Calculations on rhombohedral indium gallium oxide (InGaO3) in No. 148 (-2.4% uniaxial strain along [1-100]) with PBE yield an E(ε) − E(0) of 4.648 meV atom⁻¹. Calculations on cubic BaTiO3 (+3% biaxial strain in the (001) plane) with rigid-ion Morse (force field) yield an E(ε) − E(0) of 13.69 meV atom⁻¹ and a half-trace of the in-plane stress tensor (compression negative) of 5.479 GPa. Calculations on monoclinic ordered Sn0.5Si0.5O2 in No. 3 (-4.5% uniaxial strain along [010]) with rigid-ion Morse (force field) yield an E(ε) − E(0) of 2.323 meV atom⁻¹ and a uniaxial stress (tension positive) of -0.965 GPa. With PET-OMat-S (machine-learned potential), we obtain for AuAg2In in P3m1 (-1.2% biaxial strain in the (11-20) plane) an E(ε) − E(0) of 0.680 meV atom⁻¹ and a half-trace of the in-plane stress tensor (compression negative) of -0.314 GPa. Calculations on tetragonal ordered Sn0.5Ge0.5 in No. 119 (+1.6% biaxial strain in the (001) plane) with PET-MAD-S 1.6 (machine-learned potential) yield an E(ε) − E(0) of 3.336 meV atom⁻¹ and a half-trace of the in-plane stress tensor (compression negative) of 1.147 GPa. Calculations on rhombohedral ordered In0.5Ga1.5O3 in No. 146 (-1.5% uniaxial strain along [0001]) with PET-OMAD-S (machine-learned potential) yield an E(ε) − E(0) of 1.599 meV atom⁻¹ and a uniaxial stress (tension positive) of -3.307 GPa. With PBEsol, we obtain for rhombohedral CdHgSSe in No. 160 (+2.4% uniaxial strain along [0001], other dimensions held) an E(ε) − E(0) of 4.094 meV atom⁻¹ and a uniaxial stress (tension positive) of 2.039 GPa. Calculations on tetragonal strontium copper oxide (SrCu2O2) in No. 141 (+3% biaxial strain in the (001) plane, other dimensions held) with PBE (remark: doubtful) yield an E(ε) − E(0) of 8.311 meV atom⁻¹. Calculations on trigonal Tl9Sb2AsS9 in No. 156 (+3% biaxial strain in the (11-20) plane) with PBE yield an E(ε) − E(0) of 2.713 meV atom⁻¹ and a half-trace of the in-plane stress tensor (compression negative) of 0.482 GPa. With PBE, we obtain for tetragonal indium gallium phosphide (In5GaP6) in No. 115 (+2% uniaxial strain along [001]) an E(ε) − E(0) of 1.935 meV atom⁻¹ and a uniaxial stress (tension positive) of 1.252 GPa. Calculations on rhombohedral lithium tungsten oxide (Li8WO6) in No. 148 (+3% biaxial strain in the (0001) plane, other dimensions held) with PBEsol yield an E(ε) − E(0) of 10.62 meV atom⁻¹ and a half-trace of the in-plane stress tensor (compression negative) of 6.763 GPa. Calculations on monoclinic lithium zinc gallium antimonide (Li2Zn2GaSb) in No. 6 (-3.6% biaxial strain in the (001) plane, other dimensions held) with SevenNet-l3i5 (machine-learned potential) yield an E(ε) − E(0) of 17.69 meV atom⁻¹ and a half-trace of the in-plane stress tensor (compression negative) of -4.702 GPa.